Calculated properties

PBEsol predicts that zinc substituting for palladium in La₃Pd₃As₄ (space group I-43d, #220) (Zn doping level: 16.7%) has a near-Fermi-level density of states (DOS, window half-width ≈ 0.4 eV) of 0.636 states/eV per atom.